Calculated properties

| Compound | Space group | System | Theory | Remark | Result |
|---|---|---|---|---|---|
| otherwise clean adatom-terminated Ge(111)(2×2) | - | reaction I* + H* → HI(g) (recombinative desorption) at an adatom and the nearest rest atom (Ge-I and Sn-H), in-plane supercell area 1.66 nm² | transition-state theory on RPBE//r2SCAN+rVV10 | r2SCAN+rVV10 missed its lab check on barriers; the products lie above the transition state; the saddle may be that of another motion | log10(k/s⁻¹) at 300 °C 6.2; log10(k/s⁻¹) at 400 °C 7.2; log10(k/s⁻¹) at 500 °C 8.0 |
| rearranged form of amorphous Al2O3 with F | - | recoil ejection of AlF from the surface, kick along the outward normal to the group AlF as a whole with ligands that it shared with its neighbours, which has 3 Al-O and 1 F-Al bonds to the surface and whose Al lies 2.74 Å below the highest atom, 1.11 nm² cell at 0 K | HSE06 on r2SCAN geometries | not checked against measurements; a learned potential made the glass | E<sub>removal</sub> (neutral AlF to infinite separation, unrelaxed) 12.93 eV |
| adsorbed CHCHCCHCHCHCCO on Rh(100) | - | - | rev-vdW-DF2 | - | nearest surface Rh distance from adsorbate C 2.00 Å; longest C-C bond length in the adsorbate 1.47 Å; d_C–O of the adsorbed species 1.23 Å |
| HfZrO<sub>4</sub> | #7 | S on the O site, polar orthorhombic phase, Hf and Zr in alternate (001) planes, charge +1, spin 1/2, on the O site with 2 Hf and 1 Zr at a mean 2.11 Å, about C1 symmetry, nucleus: S with 2 Hf at 2.37 to 2.47 Å, 1 Zr at 2.50 Å and 2 O at 2.60 to 2.65 Å, part of the defect and with the most spin | DFT-HSE06 | this charge is never the stable one; the isotropic part lacks core polarization | isotropic hyperfine parameter a for ³³S 27.0 MHz; ³³S axial hyperfine coupling constant b (where A∥ = a + 2b) 69.8 MHz |
| 3C-SiC | - | Ag on the Si site, 3C polytype, charge 0, spin 3/2, about Td symmetry, nucleus: Si with 4 C at 1.88 to 1.89 Å, 5.34 Å from the atom with the most spin, mean of 12 alike | r2SCAN on HSE06 geometries | the isotropic part lacks core polarization | ²⁹Si isotropic hyperfine coupling constant 0.84 MHz; axial component b of the ²⁹Si hyperfine tensor (A∥ = a + 2b) -0.13 MHz |
| the gas-phase protolysis AlH(CH3)2 + CH3CH2OH → AlH(CH3CH2O)(CH3) + CH4 | - | - | CCSD(T)//ωB97X-D3(BJ) | - | 298 K reaction enthalpy -148.0 kJ mol⁻¹ |
| the gas-phase ligand exchange SiHCl(CH3)2 + SiH4 → SiH2ClCH3 + SiH3CH3 | - | - | PW6B95-D3(BJ)//ωB97X-D3(BJ) | not checked against measurements | 298 K reaction enthalpy 10.9 kJ mol⁻¹ |
| bare Cu(111) | - | reaction AlHMe2 → AlMe2* + H* (dissociative adsorption), 0.88 nm² cell | r2SCAN+rVV10 | - | ZPE correction to the adsorption energy of the unreacted adsorbed state 0.02 eV; zero-point correction to ΔE<sub>rxn</sub>, from the separated reactants to the product 0.01 eV |
| non-crystalline Ga-Zn oxide of metal composition Ga:Zn = 1:2 | - | O atom (bonded to 4 Zn; 2.61 Å from the defect) at an O vacancy holding two H (charge +2; as one H on metal and a hydroxyl; the missing O was bonded to 4 Zn; nearest metals Zn at 1.8 Å, Zn at 1.9 Å, Zn at 2.1 Å, Zn at 2.4 Å and Zn at 3.4 Å) | DFT-r2SCAN | not checked against measurements; a learned potential made the glass; without the cell's charged background, about 0.2 eV higher per unit of positive charge; with the core hole its sign may differ | initial-state O 1s core-level shift (CLS) from the mean O binding energy in the defect-free film 0.58 eV; initial-state O 1s core-level shift (CLS) from the same atom's binding energy in the pristine structure 0.47 eV |
| stibnite Sb<sub>2</sub>S<sub>3</sub> | #62 | interstitial Mg atom | r2SCAN+rVV10 with HSE06 band edges | a lower state may be missing | 0–0 transition energy for hole capture starting from charge state 0 0.98 eV; reorganisation energy λ for hole capture by a centre of charge 0 0.76 eV |
| AlN(10-10), with one NH2 on each top Al and one H on each top N | - | surface N atom (bonded to 2 H and Al, and to Ga of the adsorbate; donating 2 H bonds to N; 0.1 Å above the adsorbate-free surface's top heavy atom) beside intact adsorbed GaMe3, coverage 1.08 per nm² | r2SCAN on r2SCAN+rVV10 geometries | - | ground-state QTAIM charge of N -1.58 e; final-state Bader charge of N, including the core-hole charge -1.42 e |
| 16-formula-unit rock-salt MgO supercell with 2 Sc_Mg and 2 Li_Mg | - | lowest-energy configuration found, zero stress, space group C2/m, pseudocubic axes with a ≤ b ≤ c | DFT (LDA) | the same calculation in r2SCAN+rVV10 missed its lab check | soft phonon frequency for polarization along a 360 cm^-1; soft-mode wavenumber along b 382 cm^-1; soft-mode frequency ω<sub>s</sub> in the c direction 382 cm^-1; relative contribution of the soft mode to the lattice dielectric constant along a 0.10; b-axis soft-mode contribution normalized to the b-axis ionic dielectric constant 0.19; soft-mode fraction of the ionic dielectric constant along c 0.19 |
| SiH(CH<sub>3</sub>)<sub>3</sub> on Ru(0001) in the presence of preadsorbed acac (2.5 ligands/nm²) | - | 1.59 nm² cell, acac: acetylacetonate | RPBE//rev-vdW-DF2 | the same calculation in rev-vdW-DF2 missed its lab check on clean surfaces | E<sub>ad</sub> (negative = bound) 0.08 eV |
| non-crystalline In-Ga oxide of metal composition In:Ga = 3:1 | - | O atom (bonded to 4 In; 3.38 Å from the defect) at an O vacancy holding one H (charge -1; as H on metal; the missing O was bonded to 4 In; nearest metals In at 2.0 Å, In at 2.3 Å, In at 2.3 Å, In at 2.3 Å and In at 3.6 Å) | HSE06 on r2SCAN geometries | such values missed their lab check; a learned potential made the glass; it may ionize in a larger cell; metals trap two of the electrons, and in HSE06 such forms are almost never as stable as charge +1 | electric quadrupole coupling constant C_Q of the O-17 nucleus -1.60 MHz |
| SiH2Cl adsorbed on Si-terminated CoSi2(111) precovered with 3.4 (EtCp) per nm² | - | 1.49 nm² cell | r2SCAN+rVV10//rev-vdW-DF2 | the same calculation in rev-vdW-DF2 missed its lab check on clean surfaces; the layer has a lower arrangement that the search missed; the clean surface's cell may differ in width | E<sub>ads</sub> − E<sub>ads</sub>(clean surface), positive if weaker 0.86 eV |
| Si<sub>2</sub>N<sub>2</sub>O | #36 | Al on the Si site paired with C on the N site, charge 0, atom: Al with 1 O at 1.69 Å, 2 N at 1.81 to 1.83 Å and 1 C at 1.96 Å, part of the defect | r2SCAN ΔSCF | such values missed their lab check, which had only other elements; less sure, as charge may have moved towards the hole | Al 2p core-level binding energy shift relative to substitutional Al on the Si site in charge state -1 0.55 eV; final-state contribution to the Al 2p core-level shift relative to Al on the Si site in charge state -1 -0.19 eV |